Computed values

Calculations on the (112) FePO4 surface (Cmcm, #63) (O termination above O, O and PO) with r2SCAN+U yield a filled surface states above valence top of 0.15 eV and a tensile surface stress averaged over directions of 0.1 N/m.
Calculations on PdSO3 (P2_1/m, #11) with r2SCAN+rVV10 yield an energy above hull of 132 meV/atom, a cohesive energy of 4.12 eV/atom and a density of 4.48 g/cm³.
With DFT (r2SCAN), we obtain for the (101) DyCu2Ge2 surface (I4/mmm, #139) (Cu termination above Ge and, on the other side, Dy termination above Cu) a mean surface energy of 1.51 J/m² and a mean tensile surface stress averaged over directions of 0.8 N/m.
Calculations on the (011) Mg5ZrPd6 surface (Immm, #71) (a half-occupied layer of Mg termination above Pd, Mg, Pd, Mg, Pd and Zr) with DFT (r2SCAN) yield a work function of 3.60 eV.
Calculations on the (11-2) Co13Ir2 surface (P-1, #2) (Co13Ir2 termination above Co13Ir2) with DFT (r2SCAN) yield a tensile surface stress averaged over directions of 3.2 N/m.
Calculations on the (122) ordered Mg0.5Zn0.5Se surface (Pmn2_1, #31) (MgZnSe2 termination above MgZnSe2) with r2SCAN+rVV10 yield a mean surface energy of 0.59 J/m² and a mean tensile surface stress averaged over directions of 0.2 N/m.
With hybrid DFT (HSE06), we obtain for the Ag vacancy in Ag2In2Te3S (C2, #5) a transition level above valence band (0/-1) of 0.04 eV and a transition level below conduction band (0/-1) of 1.02 eV.
Calculations on Pb on the Bi site in BiI3 (P-31m, #162) (atomic chemical potentials pinned by the products of host decomposition) with r2SCAN+rVV10 with HSE06 band edges yield a formation energy with Fermi level at valence band top (charge -1) of 2.02 eV.
With hybrid DFT (HSE06), we obtain for the (100) surface of Ba3P4 (Fdd2) (ending in P over P and Ba, from the bulk band edges) an electron affinity of 2.06 eV.
With DFT (r2SCAN), we obtain for the (001) Y4Co4Ga surface (C2/m, #12) (a half-occupied layer of Ga termination above Co) an outer atoms move out from slab middle (Ga) of -0.21 Å.
Calculations on the (10-10) Na3As-type Li3P surface (a half-occupied layer of Li termination above Li2P, from the bulk band edges) with DFT (r2SCAN) yield an ionization potential of 3.07 eV.
Calculations on the (10-11) Sc4Pt3Zn surface (R-3m, #166) (a half-occupied layer of Zn termination above Sc) with DFT (r2SCAN) yield a tensile surface stress averaged over directions of 1.1 N/m.